Computed values

- Al4P2AsSb in R3m, (11-20) surface, 6.1 Å film: PBEsol+D3(BJ) E_vac − E_CBM 5.0 eV
- MnSb, (10-10) film, about 10 Å thick: DFT-r2SCAN density of states N(E) averaged over approximately EF ± 0.2 eV 0.393 states/eV per atom, spin polarization near EF -11.80 %, largest on-site spin moment 3.714 Bohr magnetons
- In3Al2P4As in R3m, (11-20) surface, 4.0 Å film: DFT (LDA) IP 5.7 eV
- TlGaSSe in P3m1, sheet, 1 layer: PBEsol+D3 (remark: doubtful) IP 5.1 eV
- YScInN3 in Imm2, (0 1 0) surface, 4.7 Å film: MACE-MPA-0 (machine-learned potential) surface energy γ 0.9 J m⁻²
- NbC in P6_3/mmc: WC calculated band-gap energy 0.0 eV [observed: NbC (NaCl type, Fm-3m): band gap 0 eV (a metal, no gap)]
- Sn2Pb2SSe2Te in Pmmm: DFT-PBE (remark: doubtful: the cell and its end members may not have kept one structure) alloy formation enthalpy from the Pmmm parent compounds Pb4SSe2Te and Sn4SSe2Te 6.748 meV/atom
- K2AgGaF6 in Fm-3m: DFT-r2SCAN calculated band-gap energy 2.7 eV
- Ga4Al2P5N in C2: DFT-r2SCAN static dielectric constant κ 12
- ZrTiH2 in Pmmm, neutral Ti vacancy defect, 32-atom cell, from the pure elements: PET-OMat-S (machine-learned potential) ΔEf 2.1 eV
- Hg4SeTeS2 in Pmm2: PET-OMat-S (machine-learned potential) G_VRH 11.44 GPa, Hill-averaged Young's modulus 31.48 GPa, highest Gamma-point phonon wavenumber of the calculated cell 236.7 cm⁻¹, alloy formation enthalpy from the Pmm2 parent compounds Hg4SeTe3 and Hg4SeS3 12.23 meV/atom, polycrystalline Poisson's ratio ν (Hill average) 0.375, longitudinal acoustic velocity (polycrystalline average) 2.791 km/s
- CeSnO4 in I4_1/amd: SevenNet-l3i5 (machine-learned potential) bulk elastic modulus 131 GPa
- BaCa in Pm-3m, (1 1 0) surface, 16.4 Å film: WC surface energy γ 0.6 J m⁻²
- LaPtGe in I4_1md: PET-OMat-S (machine-learned potential) E_f -1.1 eV per atom
- Ge5SiAsP5, neutral As-on-P antisite (site 3 of 5) in a sheet, 36-atom cell, from the pure elements: DFT-PBEsol (remark: doubtful: it includes the strain energy of another functional's geometry) ΔEf 0.0 eV
- CoNiGeSi in P2_1, (0 0 1) surface, 4.5 Å film: DFT-PBEsol surface energy γ 1.4 J m⁻²
- InCu3O2 in P2: MACE-MPA-0 (machine-learned potential) bulk elastic modulus 55 GPa
- Sn2Ge7Si7 in C2, neutral Ge vacancy defect (site 1 of 4), 32-atom cell, from the pure elements: DFT-PBEsol (remark: doubtful) ΔEf 2.4 eV
- Ge3SnSi2N8 in Pm: PBE+D2 (remark: doubtful: it includes the strain energy of another functional's geometry) alloy formation enthalpy from the Pm parent compounds Ge3Si3N8 and Ge3Sn3N8 31.77 meV/atom
- Nb3AsP2 in C2, Si substituting for P (site 1 of 3), 25% Si: DFT-PBE unit cell dimension a 4.818 Å, lattice parameter b 11.53 Å, cell length c 7.613 Å, mean dopant-site bond length (CN = 6) 2.600 Å, atomic volume change ΔΩ/Ω0 1.138 %
- Ti, slab model of the (0001) surface, about 12 Å thick: WC density of states N(E) averaged over approximately EF ± 0.2 eV 1.410 states/eV per atom
- graphite (C) in P6_3/mmc: r2SCAN+rVV10 unit cell dimension a 2.457 Å, cell length c 6.672 Å, density ρ 2.287 g cm⁻³, mean nearest-neighbour (NN) spacing 1.419 Å, mean spacing of neighbouring layers 3.336 Å [observed: a = 2.461, c = 6.707 Å (graphite (A9)), density 2.25 g/cm³ (hexagonal, 293 K)]
- Cd5HgS6 in Cm, (0 1 0) surface, 18.9 Å film: DFT-r2SCAN IP 6.1 eV
- CoCuSi2 in Pmn2_1, (1 0 0) surface, 3.4 Å film: DFT-PBE density of states N(E) averaged over approximately EF ± 0.2 eV 0.539 states/eV per atom
- SnGeO4 in Cmmm: DFT (LDA) highest Gamma-point phonon wavenumber of the calculated cell 797.4 cm⁻¹
- C54 TiSi2 in Fddd, (0 0 1) surface, 4.3 Å film: PBE+rVV10L (remark: doubtful: it includes the strain energy of another functional's geometry) surface energy γ 2.1 J m⁻²
- Sn3PbSSe2Te in Pmmm: DFT (LDA) highest Gamma-point phonon wavenumber of the calculated cell 160.4 cm⁻¹
- Ga2AsSb in P3m1, (11-20) surface, 10.6 Å film: SCAN (remark: doubtful: it includes the strain energy of another functional's geometry) surface energy γ 0.5 J m⁻²
- TaW in Cmmm, (100) surface, 6.5 Å film: vdW-DF work function φ 3.5 eV
- CdBiO2Cl in P2_1/m: PBE0@PBE calculated Eg^dir 4.915 eV
- BaMnGe in P4/nmm, (1 0 0) surface, 7.9 Å film: DFT-PBE (remark: doubtful: this method may have relaxed the cell to another structure than the given one) magnetic moment 0.6 μB/atom
- L11 NiCu: DFT-PBE (remark: doubtful) density of states N(E) averaged over approximately EF ± 0.2 eV 0.909 states/eV per atom